Simulation summary

Compound & System & Theory & Remark & Result \\
\hline
bare Pt(111) facet & reaction AlMe2(OiPr) → AlMe(OiPr)* + Me* (dissociative adsorption), 1.07 nm² cell & r²SCAN+rVV10 & its electronic state is in doubt; the saddle covers only a later part of the step & transition-state Bader charge of the reacting Al atom 2.36 e; transition-state Bader charge of the reacting C atom -0.15 e \\
AlN(10-10) clean surface & reaction WF6 → WF5* + F* (dissociative adsorption), 0.93 nm² cell & r²SCAN+rVV10 & - & transition-state Bader charge of the reacting Al atom 2.52 e; transition-state Bader charge of the reacting N atom -1.82 e; transition-state Bader charge of the reacting W atom 3.21 e; transition-state Bader charge of the reacting F atom -0.84 e \\